formula; space group; theory; remark; E_f [eV/atom]
Ag6BiSb; Pmm2; MACE-MPA-0 (machine-learned potential); -; 0.03
Ti3In3Al2; P-62m; optB88-vdW; doubtful: it includes the strain energy of another functional's geometry; -0.18
tetragonal Au-Ag-In compound Au2AgIn; I4/mmm; DFT (r2SCAN); -; -0.15
thortveitite-type In2Ge2O7; C2/m; DFT-PBEsol; -; -1.68